Calculated properties

Calculations on orthorhombic NbVW14 in Cmmm with r2SCAN meta-GGA yield a formation enthalpy of -0.04 eV atom⁻¹.

Calculations on monoclinic C9H5Cl2NO in P2/c with r2SCAN+rVV10 yield a formation enthalpy of -0.14 eV atom⁻¹.

Calculations on RbBiSn2Cl8 in P-1 with r2SCAN+rVV10 yield a formation enthalpy of -1.38 eV atom⁻¹.

Calculations on Y3Ru2Ge7 in Cmmm with r2SCAN meta-GGA yield a formation enthalpy of -0.61 eV atom⁻¹.

With r2SCAN meta-GGA, we obtain for orthorhombic Y2Rh2ZnAl in Ibam a formation enthalpy of -0.78 eV atom⁻¹.

Calculations on orthorhombic Fe5Ga in Cmmm with r2SCAN meta-GGA yield a formation enthalpy of -0.07 eV atom⁻¹.

With r2SCAN meta-GGA, we obtain for monoclinic PtAu2Zn8 in C2/m a formation enthalpy of -0.25 eV atom⁻¹.

Calculations on Ca6Rh2In in Immm with r2SCAN meta-GGA yield a formation enthalpy of -0.39 eV atom⁻¹.

With r2SCAN meta-GGA, we obtain for tetragonal Sc2Cu2In in P42/mnm a formation enthalpy of -0.42 eV atom⁻¹.

With r2SCAN meta-GGA, we obtain for orthorhombic V3Co2Rh3 in Immm a formation enthalpy of -0.25 eV atom⁻¹.

With r2SCAN meta-GGA, we obtain for hexagonal GdNiP in P63/mmc a formation enthalpy of -1.29 eV atom⁻¹.

Calculations on monoclinic La4RhAg in C2/c with r2SCAN meta-GGA yield a formation enthalpy of -0.35 eV atom⁻¹.